DFT results

## low-cristobalite SiO2(101) (single-silanol coverage: 4.9 nm⁻²), band of the O-H stretch of weakly hydrogen-bonded OH bonded to Si and Sn (one mode per cell) at the reacting site after the step Sn-O-H* + HfCl4 → Sn-O-HfCl3* + HCl (earlier: SnCl4 binds at O-H and loses Cl as HCl, then H2O replaces the grafted group's Cl with OH, releasing HCl (three times)), simulation cell of 1.6 nm²
DFT (PBEsol) results
remark: the product may have lower forms
average length of the bonds undergoing the stretching vibration: 0.996 Å

## In-site-doped InAs (F-43m) with 5.6×10²⁰ Zr atoms per cm³ (3.12% of that sublattice), periodic array of neutral dopants, at the undoped r2SCAN+rVV10 lattice, site symmetry 222, no spin-orbit coupling
LAK on r²SCAN geometries results
remark: not checked against measurements; another form is close in energy, and other methods may prefer it; dopant states pin the Fermi level, so the carrier count is an estimate
ε̄_d(min) − EV of the Zr d level in the conduction band, minority spin: 2.16 eV
bottom of the minority-spin Zr d level in the conduction band above the valence band edge: 1.85 eV
maximum energy of the minority-spin Zr d level within the conduction band above the VBM: 2.55 eV
occupied fraction of the Zr d-derived minority-spin level inside the conduction band: 0.0 %
minority-spin Zr d conduction-band level weight on Zr: 41 %

## amorphous In-Zn mixed oxide with a molar In-to-Zn ratio of 5:1, O atom (bonded to 2 In and 1 Zn; to 2 In and 2 Zn without the defect; 3.21 Å from the defect) at an O vacancy holding two H (charge +2; as one H on metal and a hydroxyl; the missing O was bonded to 2 In and 1 Zn; nearest metals Zn at 1.8 Å, In at 2.2 Å, In at 2.5 Å, In at 3.4 Å and In at 3.4 Å)
r2SCAN meta-GGA results
remark: not checked against measurements; a learned potential made the glass; without the cell's charged background, about 0.2 eV higher per unit of positive charge; with the core hole its sign may differ
initial-state O 1s core-level binding energy shift relative to the O average in the defect-free film: 0.13 eV
defect-induced initial-state shift in the O 1s binding energy of the same atom: 0.45 eV

## (001) surface of CuCl2, top Cu atom (originally bonded to 4 Cl) carrying 1 SCH3 (the surface has 1 Cl fewer), cell area 1.67 nm²
r²SCAN+rVV10 results
remark: a lower magnetic state may exist
Bader charge of the Cu atom: 1.00 e
total Bader charge of the ligands: -0.18 e
outward displacement of the Cu atom: 0.04 Å
shortest surface bond of the Cu atom: 2.29 Å
number of surface atoms still bonded to the Cu atom: 4